Cu1 F7 Sr1 Zn1 (space group P2_1/c) was studied in r2SCAN+U, where its free path beyond which half of the heat is carried at 300 K by the Boltzmann equation in r2SCAN+U equals 10.1 nm and its share of the heat-carrying phonons' scattering that is by four-phonon collisions at 300 K by the Boltzmann equation in r2SCAN+U equals 10.4 %.

(CS2)(S12) (space group R-3m) was studied in HSE06+D3, where its energy of formation equals 0.1 eV/atom.

Gd2 O5 Zr1 (space group P2_1/c) was studied in HSE06, where its energy of formation equals -3.6 eV/atom.

Within r2SCAN, Nb5SiB2 (space group I4/mcm) is found to have an energy of formation of -0.7 eV/atom.

Sb3Te2Se2 (space group C2/m) was studied in r2SCAN+rVV10, where its bulk modulus equals 34 GPa.

Within r2SCAN, Ca4 N4 Zr1 (space group P-1) is found to have a lattice thermal conductivity along a at 300 K by the Boltzmann equation in r2SCAN of 7.29 W/(m K), a lattice thermal conductivity along b at 300 K by the Boltzmann equation in r2SCAN of 7.08 W/(m K), a lattice thermal conductivity along c at 300 K by the Boltzmann equation in r2SCAN of 6.87 W/(m K), a free path beyond which half of the heat is carried at 300 K by the Boltzmann equation in r2SCAN of 45.6 nm, a mean lattice thermal conductivity with one isotope of each element at 300 K by the Boltzmann equation in r2SCAN of 7.23 W/(m K) and a share of the heat-carrying phonons' scattering that is by four-phonon collisions at 300 K by the Boltzmann equation in r2SCAN of 3.2 %.

K3 O6 Sb2 Sm1 (space group P-3m1) was studied in r2SCANh, of the electrons alone, at long wavelengths, where its birefringence equals 0.057 and its refractive index equals 1.821.

Within r2SCAN, Ga3 Ge1 (space group Fm-3m) is found to have a net moment of 0.0 μB/atom.

Within r2SCAN+rVV10, the (110) face of Bi2 O5 Ti1 (space group Cmc2_1) is found to have a surface energy of 1.0 J/m2.

Within r2SCAN, Mn13Fe2 (space group P-1) is found to have a bulk modulus of 84 GPa.

Within r2SCAN+rVV10, Li2TiTeO6 (space group Pnn2) is found to have a density of 4.59 g/cm³, an energy above competing phases of -18 meV/atom and a cohesive energy of 5.02 eV/atom.

Within Boltzmann equation in PET-OMat, on a structure that the potential relaxed and DFT didn't, C1 Pt2 Y6 (space group P2_1/c) (temperature: 300) (remark: without scattering by electrons; metallic, and in good metals electrons carry most of the heat; the lattice part leaves out scattering by electrons, so may be too high) is found to have a mean lattice thermal conductivity at 300 K by the Boltzmann equation in a learned potential of 0.985 W/(m K), a lattice thermal conductivity in its best direction at 300 K by the Boltzmann equation in a learned potential of 1.11 W/(m K), a lattice thermal conductivity in its worst direction at 300 K by the Boltzmann equation in a learned potential of 0.90 W/(m K), a ratio of the best direction's lattice thermal conductivity to the worst's at 300 K by the Boltzmann equation in a learned potential of 1.23, a mean lattice thermal conductivity with one isotope of each element at 300 K by the Boltzmann equation in a learned potential of 0.99 W/(m K) and a lattice thermal conductivity along a at 300 K by the Boltzmann equation in a learned potential of 1.10 W/(m K).

Na2 O4 Si1 Zn1 (space group Pc) was studied in strained cells' stresses (r2SCAN), where its longitudinal modulus, as AMSET was given it equals 132 GPa.

Mg3Pd4Bi (space group R-3m) (wavelength: 633, thickness: 10) was studied in PBEsol, for the best-conducting or the mean polarisation (remark: above a zero of ε1 at 11.26 eV that is too damped to count), where its energy of the lowest plasmon for the best-conducting or the mean polarisation equals 14.07 eV.

Within r2SCAN, the (110) face of Li4 O5 Ti2 (space group Cmmm) is found to have a work function of 2.7 eV.

Within phonons at Γ and the response to a field (r2SCAN), α-CsSb (space group P212121) is found to have a static permittivity, as AMSET was given it of 10.4 and a polar phonon's effective energy of 8 meV.

Br5 Ca4 P1 (space group C2/m) was studied in AMSET without the carriers' screening of phonons (r2SCAN's bands fitted to HSE06's, with spin-orbit coupling), where its share of polar phonons in the pure crystal's scattering of electrons at 600 K equals 97 %, its ratio of the best axis's peak power factor with electrons at 600 K by AMSET to the worst axis's at that doping equals 3.1, its peak power factor with electrons at 600 K by AMSET along the best axis equals 6.6 μW/(cm K²), its conductivity with 10¹⁹ electrons per cm³ at 600 K by AMSET equals 9 S/cm and its mobility with 10¹⁹ electrons per cm³ at 600 K by AMSET equals 5 cm²/(V s).

Au3 Sb1 Sr2 (space group Imm2) was studied in r2SCAN, from the Fermi surface, where its mean plasma frequency equals 3.66 eV.

Cd4 Se5 Zn1 (space group R3m) was studied in HSE06, where its calculated band gap equals 1.6 eV.

Within r2SCAN+rVV10, SrSbO2Cl (space group Cmcm) is found to have a shear modulus of 31 GPa and a Young's modulus of 80 GPa.

Within r2SCAN with independent particles and HSE06's gap, where absorption reaches 1 per μm, niningerite (MgS) (remark: by direct transitions alone, 1.08 eV above the indirect gap) is found to have a photon energy at which absorption reaches 1 per μm of 4.89 eV.

The (100) face of Ag2 Ge1 Hg1 O4 (space group Fmm2) was studied in r2SCAN, where its surface energy equals 0.5 J/m2.

Within Boltzmann equation in r2SCAN, B3 O6 Sc1 (space group Ibam) (temperature: 300) is found to have a mean lattice thermal conductivity in r2SCAN at 300 K of 7.03 W/(m K), a lattice thermal conductivity in its worst direction at 300 K by the Boltzmann equation in r2SCAN of 5.65 W/(m K), a ratio of the best direction's lattice thermal conductivity to the worst's at 300 K by the Boltzmann equation in r2SCAN of 1.69, a mean width of the phonons, as a share of their frequency, at 300 K by the Boltzmann equation in r2SCAN of 2.00 % and a share of the lattice thermal conductivity that is tunnelling between modes at 300 K by the Boltzmann equation in r2SCAN of 8.00 %.

The (100) surface of ZnInGaTe4 (space group I-4) was studied in r2SCAN, where its surface energy equals 0.4 J/m2.

Hf1 Mg1 O3 (space group R3c) was studied in G₀W₀@r2SCAN, where its calculated excess of the least direct gap over the band gap by G0W0, before the exciton equals 0.02 eV.

C2 Dy1 Mo1 (space group Pnma) was studied in r2SCAN, where its spread of the superconducting gap over the Fermi surface in r2SCAN, with any correction for spin-orbit coupling equals 33 %, its London penetration depth without defects in r2SCAN, with any correction for spin-orbit coupling equals 75 nm, its coherence length without defects in r2SCAN, with any correction for spin-orbit coupling equals 133 nm, its product of λ and the phonons' mean square energy in r2SCAN, with any correction for spin-orbit coupling equals 1094 meV² and its logarithmic mean energy of the phonons that couple in r2SCAN, with any correction for spin-orbit coupling equals 33.5 meV.

Within PBEsol, Ag7 Pt4 (space group Cm) is found to have a volume of 16 Å³/atom.

F3 Li1 V1 (space group R3c) was studied in r2SCAN+U (remark: without scattering by spins), where its lattice thermal conductivity along a at 300 K by the Boltzmann equation in r2SCAN+U equals 3.40 W/(m K), its lattice thermal conductivity along b at 300 K by the Boltzmann equation in r2SCAN+U equals 3.40 W/(m K), its lattice thermal conductivity along c at 300 K by the Boltzmann equation in r2SCAN+U equals 3.74 W/(m K), its lattice thermal conductivity in its best direction at 300 K by the Boltzmann equation in r2SCAN+U equals 3.74 W/(m K) and its mean lattice thermal conductivity with one isotope of each element at 300 K by the Boltzmann equation in r2SCAN+U equals 3.52 W/(m K).

Within Meep, on r2SCAN+D4, Sb4TeSe2 (space group R-3m) is found to have a wire-grid extinction ratio at 193 nm of 9.2 dB and a wire-grid transmittance at 193 nm of 23 %.

Within r2SCAN, pyrite-type GeN2 (space group Pa-3) is found to have an electronic permittivity by r2SCAN of 6.70.

Within r2SCAN, LaZnSbO (space group P4/nmm) is found to have a density of 6.59 g/cm³ and an energy above competing phases of -71 meV/atom.

The (100) face of Mg1 Zr3 (space group Pm-3n) was studied in r2SCAN, where its work function equals 3.6 eV.